Q: What does MACE-MPA-0 (machine-learned potential) give for Mn2PtNi9 in P4/mmm, #123?
A: The C44 is 123.1 GPa, the VRH Poisson's ratio is 0.289, the vL (polycrystal) is 5.707 km/s, the transverse elastic wave velocity in the polycrystal is 3.110 km/s and the Debye temperature from elastic wave velocities is 454.9 K.